Computed values

* BiInO3 (Cm): hybrid DFT (HSE06) average distance from the In site to its 5 nearest neighbors 2.120 Å
* lanthanum indate (LaInO3) (#11): DFT (PBEsol) average distance from the In site to its 5 nearest neighbors 2.124 Å